compound, symmetry, system, theory, remark, result
"In-Ga-Zn oxide (amorphous, 2:1:2 metal atomic ratio)", -, "Zn atom (bonded to 4 O; 3.77 Å from the defect) at interstitial H (charge -1; as H on metal; nearest metals Zn at 1.7 Å, In at 1.8 Å, In at 2.4 Å, In at 3.1 Å and Zn at 3.6 Å)", DFT (r2SCAN), such values missed their lab check; a learned potential made the glass; usually not the lowest form at this charge, quadrupole coupling C_Q of ⁶⁷Zn -24.2 MHz; field-gradient asymmetry η 0.56
CCHCHCHCCHCHC(a) → CCHCHCHC(a) + CHCHC(a) on iodine-precovered rhodium (111) at 3.0 I nm⁻², -, surface cell area 1.01 nm², harmonic transition-state theory on optB88-vdW//rev-vdW-DF2, the same calculation in rev-vdW-DF2 missed its lab check on clean surfaces' barriers, "log10 of the forward rate constant in s⁻¹ (200 °C) 2.5; log10 of the forward rate constant in s⁻¹ (300 °C) 4.6; log10 of the forward rate constant in s⁻¹ (400 °C) 6.0; log10 of the backward rate constant in s⁻¹ (300 °C, per site at unit coverages) -0.6"
reaction Co(CH3CH(CH2)CH3)Cl* + H* → CoCl* + CH3CH(CH3)CH3* on Al/Co-terminated CoAl(110), -, -, RPBE//rev-vdW-DF2, this method puts whole depositions too far uphill; the program warned about an electronic state, reaction energy (each species adsorbed separately) -0.89 eV
titanium disilicide, #63, "Pt at the Si position, 4c Si position, closest atom Si at 2.51 Å", RPBE + defect scattering theory, not checked against measurements, residual resistivity in the dilute limit (averaged over directions) 62.6 μΩ cm per at.%
ferroelectric lithium niobate, -, "Sb at the Li position, using elemental reference phases for the atomic chemical potentials", rev-vdW-DF2 with HSE06 band edges, an unsure finite-size correction; not checked against measurements, formation energy with Fermi level in mid gap 1.32 eV; most stable charge with Fermi level in mid gap 4 e
"BH3 adsorption complex on fully NH-terminated TiN(111), the NH sitting in the following N layer positions", -, molecularly adsorbed at 1.08 per nm², RPBE, an idealized termination; a bond of the surface opens, shortest bond from adsorbate B to surface N 1.59 Å
third intermediate in the aqueous cleavage of the Ge-Ge bond of GeHF2-GeH3 (a cluster model of germanium) by F⁻, -, "3 further explicit waters, etchant at 1 mol/L, associative path; at this point: with the bond broken and a new group on the center", ωB97M-V/SMD//B3LYP-D4, -, intrinsic atomic orbital charge on the central Ge 1.62 e; intrinsic atomic orbital charge on the leaving Ge -0.36 e; Ge-O Wiberg bond order (new bond) 0.43
pair of neutral Ar and Pb atoms in vacuum, -, "lowest-lying state found, measured from the free-atom dissociation limit", scalar-relativistic ωB97M-V, "not checked against measurements; lacks spin-orbit coupling, which matters here", interaction energy (1 Å apart) 182.8 eV; interaction energy (1.1 Å apart) 123.8 eV; interaction energy (1.2 Å apart) 85.18 eV; interaction energy (1.3 Å apart) 59.02 eV; interaction energy (1.4 Å apart) 41.02 eV; interaction energy (1.5 Å apart) 28.54 eV
non-crystalline InGaZnO4 formed by cooling at 3 kelvin per picosecond, -, "Ga atom (bonded to 5 O; to 6 O without the defect; 2.33 Å from the defect) at an O vacancy holding one H (charge -1; as H on metal; the missing O was bonded to 2 In, 1 Ga and 1 Zn; nearest metals In at 1.3 Å, In at 2.1 Å, Ga at 2.3 Å, Zn at 2.7 Å and Ga at 3.4 Å)", DFT (r2SCAN), "such values missed their lab check; a learned potential made the glass; metals trap two of the electrons, and in HSE06 such forms are almost never as stable as charge +1", quadrupole coupling C_Q of ⁷¹Ga -11.1 MHz; field-gradient asymmetry η 0.79
"silanol-terminated SiO2(101) in the α-cristobalite structure, αOH = 4.9 OH/nm² (single silanols only)", -, "reaction O-Ru(EtCp)* + O3 → O-Ru(EtCpO3)* (oxidant's insertion; following O-H* + Ru(EtCp)(dmpd) → O-Ru(EtCp)* + Hdmpd; the grafted Ru is bonded to one O and one OH of the surface; dmpd = 2,4-dimethylpentadienyl), 1.63 nm² surface cell", transition-state theory on RPBE//r2SCAN+rVV10, not checked against measurements; a spin crossing wasn't calculated; its electronic state is in doubt; one determinant describes ozone poorly; the surface has already gained unpaired spins, "log10 of the rate constant of crossing the barrier in s⁻¹ (from the adsorbed state, 100 °C) 0.7; log10 of the rate constant of crossing the barrier in s⁻¹ (from the adsorbed state, 200 °C) 3.4; log10 of the rate constant of crossing the barrier in s⁻¹ (from the adsorbed state, 300 °C) 5.1; log10 of the rate constant of crossing the barrier in s⁻¹ (from the adsorbed state, 400 °C) 6.3"
gas-phase ion-pair formation e⁻ + InMe3(NH3) → InMe2(NH3)⁺ + CH3⁻ + e⁻, -, -, CCSD(T)//ωB97X-D3(BJ), not checked against measurements, thermochemical threshold energy at 0 K 7.86 eV
elementary step cyclo[C(CHCH)CHCHCHCH]* + O* -> cyclo[C(CHC)CHCHCHCH]* + OH* on the Ru(10-11) surface, -, -, harmonic transition-state theory on rev-vdW-DF2, this method missed its lab check on barriers, "log10 of the forward rate constant in s⁻¹ (200 °C, per site at unit coverages) -0.2; log10 of the forward rate constant in s⁻¹ (300 °C, per site at unit coverages) 2.2; log10 of the forward rate constant in s⁻¹ (400 °C, per site at unit coverages) 3.8; log10 of the backward rate constant in s⁻¹ (300 °C, per site at unit coverages) 3.4"